Simulation summary

- GaVO3 (Cmcm): r²SCAN+U E_form -2.28 eV per atom
- Cs2Li3I5 (C2/m): r²SCAN+rVV10 E_form -1.54 eV per atom